{"compound": "zirconium dioxide", "space_group": "P42/nmc", "system": "substitutional Si impurity at the O site (Si_O)", "method": "r²SCAN with HSE06 band edges", "remark": "the host's gap may be too narrow; the carriers probably lie mostly on the host's atoms", "trap level Et − Ev (-3/-4) [eV]": 5.21, "trap depth Ec − Et (-3/-4) [eV]": 0.50}
{"compound": "gaseous Ir(CO)(CNMe)⁻", "system": "anion of: carbonyl(methyl isocyanide)iridium", "method": "ωB97M-V//ωB97X-D3(BJ)", "spin multiplicity of the ground state": 1}
{"compound": "InGaZnO4 in the amorphous state", "system": "Ga atom (with a share of the trapped electrons; neighbours O at 1.89, 1.93 and 1.93 Å; nearest metal In at 2.64 Å; 3.13 Å from the defect) at interstitial H (charge -1; as a hydroxyl; nearest metals Ga at 2.4 Å, Zn at 2.6 Å, In at 2.8 Å, Ga at 3.1 Å and Zn at 3.3 Å)", "method": "LAK on r²SCAN geometries", "remark": "such values missed their lab check; a learned potential made the glass; metals trap two of the electrons, and in HSE06 such forms are almost never as stable as charge +1; includes a lasting rearrangement of the glass", "⁷¹Ga C_Q [MHz]": -20.9, "quadrupolar asymmetry": 0.53}
{"compound": "free-standing (001) slab of tetragonal (P42/nmc) Hf0.5Zr0.5O2 with 6 cation layers", "system": "indexing basis (a, b, c) = (3.6, 3.6, 5.2) Å, interleaved Hf and Zr planes, 1×2 surface mesh, both faces bare", "method": "r²SCAN on r²SCAN+rVV10 geometries", "remark": "not checked against measurements", "energy of the uncleaved crystal above the bulk monoclinic phase (space group P21/c) [meV per cation]": 113.7}
{"compound": "ScF3(100) (6-fold coordinated site)", "system": "top Sc atom (originally bonded to 6 F) carrying 2 acac (the surface has 2 F fewer), 1.62 nm² slab cell", "method": "r²SCAN+rVV10", "remark": "a state may be metastable; crowded by its periodic images", "Bader charge of the Sc atom [e]": 2.25, "Σq_Bader over the ligands [e]": -1.29, "Sc atom outward displacement [angstrom]": -0.16, "bond length from the Sc atom to its nearest bonded surface atom [angstrom]": 2.00, "number of unbroken bonds between the Sc atom and the surface": 4}
{"compound": "Hf(NMe2)4 adsorbed on bare Ge(100), with buckled dimers (p(2×2))", "system": "coverage 0.78 per nm², intact", "method": "r²SCAN+rVV10", "total Bader charge summed over the adsorbate atoms, net of nuclear charge [e]": 0.14, "VL shift upon adsorption [eV]": -1.30}
{"compound": "In/Nb co-doped tetragonal HfO2 (P42/nmc) with 6.25% In and 6.25% Nb on the cation sites", "system": "zero external stress, random alloy modelled by one Hf28In2Nb2O64 SQS", "method": "LDA", "remark": "the same calculation in r2SCAN+rVV10 missed its lab check; the tetragonal cell is distorted, and is tetragonal only on average", "average clamped static dielectric constant": 36.0, "minimum principal static dielectric constant (clamped, constant strain)": 19.2, "intermediate principal static κ at fixed strain": 41.6, "largest principal static dielectric constant at fixed strain": 47.1}
{"compound": "the gas-phase reaction [WBr5]2 → 2 WBr5", "method": "a collision-limit estimate on ωB97M-V//PBE0-D3(BJ)", "remark": "not checked against measurements; a ground state's spin is unsure; spin-orbit coupling is treated only roughly; at the collision or kT/h limit", "upper limit of log10 k∞ (k∞ in s⁻¹) at 200 °C": 13.0, "upper limit of log10 k∞ (k∞ in s⁻¹) at 300 °C": 13.1}
{"compound": "the aqueous conversion of [Cu(C2O4)(H2O)4] (octahedral, doublet, ligand bound by 2 carboxyl O) to [Cu(C2O4)(H2O)2] (square planar, doublet, ligand bound by 2 carboxyl O)", "system": "balanced by liquid water; ligand, in any protonation state: oxalate", "method": "LC-ωPBE-D3(BJ)/SMD//B3LYP-D4 with no outer waters", "remark": "not checked against measurements", "standard Gibbs energy change (ΔG°, 25 °C) [kJ/mol]": -5.3}
{"compound": "the gas-phase dissociative ionization e⁻ + SiH(OSiH3) → Si(OSiH3) + H⁺ + 2 e⁻", "method": "ωB97M-V//ωB97X-D3(BJ)", "remark": "not checked against measurements", "Eth (thermochemical, 0 K) [eV]": 16.64}
{"compound": "N vacancy in the near-interface region of Si3N4 on polar-face Al0.25Ga0.75N", "system": "5.3 Å from the N-face Al0.25Ga0.75N (000-1) interface (interface 2) into the amorphous Si3N4, bonded to 3 Si", "method": "r2SCAN", "remark": "one site in one model; a metastable level in HSE06; a lower state of another sort isn't counted; the same calculation in HSE06 missed its lab check", "0/-1 CTL relative to the Al0.25Ga0.75N VBM [eV]": 2.37}
{"compound": "adsorbate-free GaN(10-10)", "system": "reaction Ge (adatom) + Ga (top layer) → Ge (top layer) + Ga (adatom) (an adatom's exchange into the top layer), in-plane supercell area 1.32 nm²", "method": "r²SCAN+rVV10", "remark": "not checked against measurements", "energy barrier [eV]": 1.22, "ΔE‡_rev [eV]": 1.70}
{"compound": "gas-phase EI fragmentation CFI + e⁻ → [CF]⁺ + I + 2e⁻", "method": "PBE0-D3(BJ)//ωB97X-D3(BJ)", "Eth (thermochemical, 0 K) [eV]": 11.42}
{"compound": "polar Pca2₁ phase of HfO2 with 6.25 cat.% Ce", "system": "in-plane cell vectors of the polar phase's (111) plane scaled by +2% biaxial strain, own orientation of lowest energy, one special quasi-random Hf30Ce2O64 cell", "method": "r²SCAN+rVV10", "remark": "not checked against measurements", "min(apc, bpc, cpc) [angstrom]": 5.092, "intermediate pseudocubic lattice parameter [angstrom]": 5.108, "largest pseudocubic lattice parameter [angstrom]": 5.298}
{"compound": "reaction Ta((CH3)3CNH)(NH2)* + H* → Ta(NH2)* + (CH3)3CNH2* on N-terminated ε-TaN(10-11)", "method": "r²SCAN+rVV10//rev-vdW-DF2", "remark": "the same calculation in rev-vdW-DF2 missed its lab check", "activation barrier with respect to the separately adsorbed reactants [eV]": 2.34}
{"compound": "perovskite LaGaO3", "system": "stress-free, space group Pnma, pseudocubic axes a ≤ b ≤ c", "method": "r²SCAN+rVV10", "a-axis length [angstrom]": 3.883, "lattice parameter b [angstrom]": 3.891, "c [angstrom]": 3.891, "formula-unit volume [Å^3]": 58.80}